harmonic transition-state theory on RPBE//rev-vdW-DF2 predicts that the reaction CHCHC* → CHC* + CH* on Mo(321) has a log₁₀ of the forward rate constant kf (s⁻¹) at 200 °C of 2.0, a log₁₀ of the forward rate constant kf (s⁻¹) at 300 °C of 3.9, a log₁₀ of the forward rate constant kf (s⁻¹) at 400 °C of 5.4 and a log10 of the reverse rate coefficient in s⁻¹ per surface site at 300 °C, for unit coverages of the reacting species of 1.4.

harmonic transition-state theory on RPBE//rev-vdW-DF2 predicts that decomposition of adsorbed CHCC to adsorbed CHC and adsorbed atomic carbon on the Ru(10-11) surface has a log₁₀ of the forward rate constant kf (s⁻¹) at 200 °C of 3.2, a log₁₀ of the forward rate constant kf (s⁻¹) at 300 °C of 4.9, a log₁₀ of the forward rate constant kf (s⁻¹) at 400 °C of 6.1 and a log10 of the reverse rate coefficient in s⁻¹ per surface site at 300 °C, for unit coverages of the reacting species of -2.3.

harmonic transition-state theory on optB88-vdW//rev-vdW-DF2 gives CHOH* → CH* + OH* on the Si-terminated (10-11) surface of hexagonal MoSi2 (remark: the same calculation in rev-vdW-DF2 missed its lab check on barriers) a log₁₀ of the forward rate constant kf (s⁻¹) at 200 °C of 9.9, a log₁₀ of the forward rate constant kf (s⁻¹) at 300 °C of 10.4, a log₁₀ of the forward rate constant kf (s⁻¹) at 400 °C of 10.8 and a log10 of the reverse rate coefficient in s⁻¹ per surface site at 300 °C, for unit coverages of the reacting species of -3.2.

harmonic transition-state theory on rev-vdW-DF2 predicts that the reaction cod* + O* → cyclo[CCH2CH2CHCHCH2CH2CH]* + OH* on Ir(111) (cod: 1,5-cyclooctadiene) (remark: this method missed its lab check on barriers) has a common logarithm of the rate constant of the forward reaction in s⁻¹ per site, at 200 °C and unit coverages of 4.2, a common logarithm of the rate constant of the forward reaction in s⁻¹ per site, at 300 °C and unit coverages of 5.8, a common logarithm of the rate constant of the forward reaction in s⁻¹ per site, at 400 °C and unit coverages of 6.9 and a log10 of the reverse rate coefficient in s⁻¹ per surface site at 300 °C, for unit coverages of the reacting species of 4.1.

harmonic transition-state theory on RPBE//rev-vdW-DF2 gives the surface step H2O2* + Cl* → OOH* + HCl* on the (111) face of rhodium (remark: only an estimate, as no saddle converged) a common logarithm of the rate constant of the forward reaction in s⁻¹ per site, at 200 °C and unit coverages of 2.1, a common logarithm of the rate constant of the forward reaction in s⁻¹ per site, at 300 °C and unit coverages of 4.1 and a common logarithm of the rate constant of the forward reaction in s⁻¹ per site, at 400 °C and unit coverages of 5.6.